Calculated properties

According to r2SCAN+rVV10, a sheet of SnGe2S3Se3 in P31m (1 layer) (remark: doubtful) has an electron affinity of 5.39 eV.
According to vdW-DF-cx, the (112̄0) surface plane of LiAlS₂ (lithium aluminum disulfide) in R3m (9.4 Å thick film) has an electron affinity of 3.89 eV.
In experiments on Na3Sb (hexagonal, P63/mmc), the electron affinity is 2.5 eV (n-type photocathode). At the LDA level, a hexagonal sodium antimonide(0001) slab (19.1 Å thick film) shows an electron affinity of 2.57 eV.
At the r2SCAN+D3(BJ) level, a 2D form of W₂Mo₃S₃Se₇ in Cm (thickness of 2 layers) (remark: doubtful) shows an electron affinity of 4.19 eV.